Calculated properties

We ran LDA on Ga₂S₃ (space group Imm2, orthorhombic) (under 6 GPa) and found that its lattice constant a is 3.517 Å, its lattice constant b is 10.52 Å, its lattice constant c is 4.959 Å, its density is 4.267 g/cm³, its mean distance to the nearest neighbour is 2.205 Å and its shortest distance from S to its first shell of neighbours is 2.172 Å. In experiments on Ga2S3 (monoclinic, wurtzite superstructure, Cc) at ambient pressure, the density is 3.77 g/cm³.